{"compound": "Ti3CuO", "space_group": "Cmcm", "method": "PBEsol", "atomic volume [Å³/atom]": 12.7}
{"compound": "gray arsenic", "space_group": "R-3m", "method": "optB86b-vdW", "total magnetic moment per atom [μB per atom]": 0.00}
{"compound": "tetragonal Al3 Ba1 Si1", "space_group": "I4mm", "method": "PBEsol", "shear modulus [GPa]": 36, "modulus of elasticity in tension [GPa]": 89}
{"compound": "hexagonal Ni6 Si4 Y1(10-11) surface", "space_group": "P-6m2", "system": "no spin", "method": "r2SCAN", "surface energy per unit area [J m⁻²]": 1.87}
{"compound": "MgGa2SiN4", "space_group": "Pmn21", "method": "a learned potential, on slabs that it relaxed and DFT didn't", "average surface energy of the equilibrium crystal shape from slabs relaxed with a machine-learned potential rather than DFT [J m⁻²]": 2.34, "relative area of the predominant {hkl} family on the equilibrium crystal shape (ECS), from MLIP-optimized slabs without DFT reoptimization [%]": 39, "Wulff shape flatness (MLIP-relaxed slabs, no DFT relaxation)": 1.04, "elongation of the Wulff construction from slabs optimized with a machine learning interatomic potential but not with DFT": 1.43, "sphericity Ψ of the Wulff construction from slabs optimized with a machine-learned interatomic potential and not with DFT": 0.91}
{"compound": "cubic hafnium tungstate", "space_group": "P213", "system": "start: r²SCAN", "method": "G0W0@r2SCAN", "minimum direct band gap E_g (G0W0 on r2SCAN) [eV]": 6.42, "lowest direct bandgap relative to the fundamental bandgap (one-shot GW from r2SCAN) [eV]": 0.09}
{"compound": "TlHgAs3S6", "space_group": "P21/c", "method": "r2SCAN+rVV10", "ΔH_f [eV/atom]": -0.24}
{"compound": "monoclinic Cu2 Ni1 O5 Si1", "space_group": "C2/m", "method": "r2SCANh", "atomic volume [Å³/atom]": 11.2}
{"compound": "monoclinic Ni5 Pt2", "space_group": "C2/m", "method": "r2SCAN", "D_calc [g/cc]": 13.45, "energy above the convex hull of competing phases [meV atom⁻¹]": 17, "E_coh per atom [eV/atom]": 5.02, "DOS at the Fermi level [per eV per atom]": 1.06}
{"compound": "monoclinic Mg8 O16 V5", "space_group": "C2/m", "method": "r2SCAN+U", "remark": "the magnetic order is undecided", "total magnetic moment per atom [μB per atom]": 0.10}
{"compound": "ZrNbO4F", "space_group": "P2221", "method": "HSE06", "calculated min. direct gap [eV]": 4.74, "calculated band gap with SOC [eV]": 4.69}
{"compound": "orthorhombic Cs1 Hg1 Sc1 Te3", "space_group": "Cmcm", "method": "G0W0@r2SCAN (with r2SCAN's spin-orbit coupling added)", "calculated G0W0+SOC direct band gap [eV]": 1.70, "calculated ΔE_g (direct minus fundamental, SOC-corrected G0W0) [eV]": 0.00}
{"compound": "rhombohedral Ag12 Mg1 Zn6(5-3-22) surface", "space_group": "R-3", "method": "r2SCAN", "E_vac − E_F [eV]": 4.14}
{"compound": "protoenstatite (magnesium metasilicate)", "method": "DD-RSH-CAM", "calculated DD-RSH-CAM minimum direct gap minus fundamental gap [eV]": 0.00}
{"compound": "Ta5Ge3", "space_group": "I4/mcm", "method": "r2SCAN", "ΔH_f [eV/atom]": -0.40}
{"compound": "BaSi2-type strontium digermanide", "method": "r2SCAN", "D_calc [g/cc]": 4.76, "energy above the convex hull of competing phases [meV atom⁻¹]": 16, "E_coh per atom [eV/atom]": 3.74}
{"compound": "hexagonal Al5 C3 N1", "space_group": "P63mc", "system": "compare: mixture", "method": "PBEsol against the same mixture relaxed again", "formation energy with respect to competing phases (PBEsol) [meV atom⁻¹]": 50}
{"compound": "trigonal N3 Sc2 Th1", "space_group": "P-3m1", "method": "r2SCAN", "shear modulus [GPa]": 116, "modulus of elasticity in tension [GPa]": 288}
{"compound": "ScZrNi2Sn2", "space_group": "R3m", "system": "(0001) surface, no spin", "method": "r2SCAN", "surface energy per unit area [J m⁻²]": 1.51}
{"compound": "orthorhombic Cu2 Ni1 O6 Te1", "space_group": "Ibca", "method": "r2SCAN+U", "ΔH_f [eV/atom]": -1.06}
{"compound": "rhombohedral N2 Pr1 Ti1", "space_group": "R-3m", "method": "r2SCAN", "K_0 [GPa]": 200}
{"compound": "tetragonal Ag5 Ca1 In1(101) surface", "space_group": "I-4m2", "method": "r2SCAN", "surface energy per unit area [J m⁻²]": 0.85}
{"compound": "orthorhombic Rh1 Sb1(001) surface", "space_group": "Pnma", "method": "r2SCAN", "E_vac − E_F [eV]": 4.69}
{"compound": "BiGeTe3", "space_group": "R-3", "method": "vdW-DF-cx", "calculated smallest direct bandgap minus fundamental bandgap of an isolated layer [eV]": 0.24, "isolated-layer ionization energy IE (work function if metallic) [eV]": 5.319, "work function difference ΔΦ between the two faces of a free-standing layer [eV]": 0.00, "calculated E_g(monolayer) − E_g(bulk) [eV]": 0.92, "net magnetic moment per unit area of a freestanding monolayer [μB per nm²]": 0}